First-principles data

At the derived from G₀W₀@HSE06 level, KTlBiF6 in Pmmm shows a band gap increase from HSE06 to G0W0 of 2.09 eV.
At the r2SCAN+rVV10 level, FeHIn₂O₅ in P3m1, No. 156 shows an energy gain of the lowest magnetic state found (collinear or noncollinear) over the trial's own order of 11.5 meV per magnetic atom, a stabilisation energy of non-collinear magnetic order at fixed crystal structure of 19.7 meV per magnetic atom, an angle between moments on the nearest non-collinearly aligned neighbours of 120 deg, an energy gain of noncollinear order over the lowest collinear state of 11.5 meV per magnetic atom, an energy gain of noncoplanar order over the lowest coplanar or collinear state of 0.0 meV per magnetic atom and an energy gain of the most stable spin configuration, collinear or otherwise, over ferromagnetic alignment of 288 meV per magnetic atom.
In experiments on ZnSiO3 (phase not stated), the formation enthalpy is -1260 kJ/mol (298 K). According to DFT (r2SCAN), zinc metasilicate in R3c, No. 161 has a ΔH_f of -2.27 eV/atom.
According to DFT (r2SCAN), Hf3GeC2 in P63/mmc has an average volume per atom of 14.7 A^3/atom.
Experimentally, Cu6O8Pb (Fm-3m) has a density of 6.1 g/cm³ (murdochite, calculated from unit cell, X-ray). According to r2SCAN+U, murdochite (Cu₆O₈Pb) has a density of 5.99 g/cm3 and an energy relative to the most stable decomposition products of 22 meV/atom.
According to derived from the RPA on the spins' coupling (on r2SCAN+U's orbitals), La₄MgMo₂O₁₂ in P-1, No. 2 has an E_FM − E_AFM for the lowest antiparallel configuration (RPA) of 3 meV per magnetic atom.
According to DFT (r2SCAN), InNbTiV in P4/mmm, No. 123 has a ΔH_f of -0.13 eV/atom.
At the DFT-PBEsol level, the (310) surface of BiPt3O4 in Pm-3n shows a work function Φ of 4.64 eV.
At the DFT (r2SCAN) level, AsCCr₂V in Cmcm, No. 63 shows a bulk modulus B_0 of 144 GPa.
According to DFT (r2SCAN), La₂Sb₄Sr₃ in Pnma, No. 62 has a density of 5.39 g/cm3, an energy relative to the most stable decomposition products of 34 meV/atom and a cohesive energy (E_coh) of 3.97 eV/atom.
At the PET-MAD, harmonic, on a structure that the potential relaxed and DFT didn't level, O₁₀Y₆ in C2/m, No. 12 shows a lowest Γ-point optical phonon frequency from a machine-learned potential (negative if imaginary) of 18 cm-1, an ω_max(Γ) (MLIP, no LO-TO splitting) of 933 cm-1, a MLIP-predicted frequency of the softest cell-doubling mode (negative for an unstable mode) of 9 cm-1, a most negative phonon frequency (MLIP, 0 if no imaginary modes) of 0 cm-1, a highest phonon frequency from a machine-learned interatomic potential of 950 cm-1 and an average vibrational frequency calculated with a machine-learned force field of 324 cm-1.
At the r2SCAN+rVV10 level, FeIn₂Se₆Si in C2, No. 5 shows a highest magnetic moment on any atom of 3.31 μ_B, a magnetization of 0.00 T and an E(lowest non-FM order) − E(FM) of -7 meV per magnetic atom.
According to PBEsol+DMFT at 600 K with a fixed double counting, paramagnetic, Fe₁₅Nb₈Ru in R-3m, No. 166 (double counting: fixed, bands: pbesol, kelvin: 600) has a DMFT spectral gap in the paramagnetic state of 0.0 eV, a mass enhancement m*/m from DFT+DMFT of 2.05, a linear specific-heat coefficient γ (DMFT, per f.u.) of 219.1 mJ/(mol K²), a largest long-lived local moment along one axis in paramagnetic DMFT of 0.86 μ_B and a largest equal-time local moment ⟨m_z²⟩^(1/2) from dynamical mean-field theory (DMFT) of 2.03 μ_B.
According to r2SCAN+rVV10, the (511) facet of lead diselenide in Pa-3, No. 205 (remark: perhaps lowered by a distortion) has a surface energy γ of 0.37 J/m2.
At the r2SCAN+rVV10 level, In₃Lu₂P₅ in R3m, No. 160 shows a magnetization M of 0.00 μB/atom.
At the r2SCAN+U level, O₆SiTi₃ in Pbcm, No. 57 shows an average volume per atom of 10.8 A^3/atom.
At the DFT (r2SCAN) level, GaSi₂V in P4₂/mnm, No. 136 shows a ΔH_f of 0.02 eV/atom.
According to DFT (r2SCAN), N₃Zn₅ in P-31m, No. 162 has a density of 5.88 g/cm3, an energy relative to the most stable decomposition products of 34 meV/atom, a cohesive energy (E_coh) of 2.71 eV/atom and a density of states at the Fermi energy of 0.05 per eV per atom.
At the r2SCAN+rVV10 level, S₅Se₅W₃ in P1, No. 1 shows a ΔH_f of -0.57 eV/atom.
According to DFT (r2SCAN), HfSiY₂ in Pnma, No. 62 has a density of 6.26 g/cm3, an energy relative to the most stable decomposition products of 216 meV/atom, a cohesive energy (E_coh) of 5.16 eV/atom and a density of states at the Fermi energy of 0.80 per eV per atom.
At the r2SCAN+rVV10 level, AuS₂Sb in P2₁/m, No. 11 shows a density of 5.77 g/cm3 and a cohesive energy (E_coh) of 3.33 eV/atom.
According to r2SCAN+rVV10, Co₂Sb₄Zn₃ in P6₃/mmc, No. 194 has a density of 7.59 g/cm3, an energy relative to the most stable decomposition products of 170 meV/atom, a cohesive energy (E_coh) of 2.86 eV/atom and a density of states at the Fermi energy of 0.45 per eV per atom.
According to DFT (r2SCAN), FeIrMn in Cmcm, No. 63 has a G-modulus of 99 GPa and a modulus of elasticity of 251 GPa.
At the DFT (r2SCAN) level, Ga₂O₃Ta in Pm, No. 6 shows a ΔH_f of -2.01 eV/atom.
At the DFT (r2SCAN) level, NiSiY in P-6m2, No. 187 shows a density of 5.36 g/cm3, an energy relative to the most stable decomposition products of 23 meV/atom, a cohesive energy (E_coh) of 5.30 eV/atom and a density of states at the Fermi energy of 0.80 per eV per atom.
According to r2SCAN+rVV10, Ag₂CuO₄P in P-1, No. 2 (remark: the magnetic order is undecided) has a magnetization M of 0.11 μB/atom.
According to r2SCAN+U, CsVF3 in R3m has a bulk modulus B_0 of 59 GPa.
At the DFT (r2SCAN) level, MoNi₄P in Pm, No. 6 shows a magnetization M of 0.00 μB/atom.
At the hybrid DFT (HSE06) level, Cu₄O₄V in P2₁/m, No. 11 shows an average volume per atom of 11.2 A^3/atom.
At the r2SCAN+DMFT at 600 K with a fixed double counting level, CoSe₄Ti₂ in C2/m, No. 12 (double counting: fixed, bands: r2scan, kelvin: 600) shows a magnetic-ion character at the poorer band edge in DMFT, set to 0 if gapless or if a wide band determines the gap of 0.00 %.
According to r2SCAN+rVV10, the (02-21) facet of Cd₃Te₄Tl₂ in P-3m1, No. 164 has a surface energy γ of 0.30 J/m2.
According to DFT (r2SCAN), Ni₂O₇Sr₄ in C2/m, No. 12 (remark: the magnetic order is undecided) has a magnetization M of 0.16 μB/atom.